Calculations on orthorhombic PtNi₃Al₄ [No. 65] with SevenNet-l3i5 (machine-learned potential) (remark: doubtful: it relaxed to a cell whose proportions differ from the given one's by over 8%) yield a min. optical phonon freq. at Γ (imag. as negative) of 72.28 1/cm. Calculations on cubic Ba₂RuAlO₆ [No. 225] with r2SCAN+SOC (remark: not the ground state) yield a magnetization M of 0.30 μB per atom. With GGA-PBEsol, we obtain for LuAg2Al [Fm-3m] an electron-phonon coupling strength λ of 0.463 and an electron mean free path (EMFP) at room temperature of 7.206 nm. Calculations on Cs3SO4Br [P-43m] with r2SCAN meta-GGA yield a min. optical phonon freq. at Γ (imag. as negative) of -43.72 1/cm. Calculations on tetragonal Pt₈Ga [No. 139] with GGA-PBEsol yield an enthalpy of formation of -0.19 eV atom⁻¹. With mBEEF, we obtain for Bi2OS2 [Cmc21] an enthalpy of formation of -0.63 eV atom⁻¹. Calculations on Cu3Ag [Cmmm] with r2SCAN meta-GGA yield a volume of 13.0 Å^3/atom. With GGA-PBEsol, we obtain for trigonal YAl₂Ge₂ [No. 164] (remark: without LO-TO splitting) a highest Γ-point phonon frequency of 298 1/cm.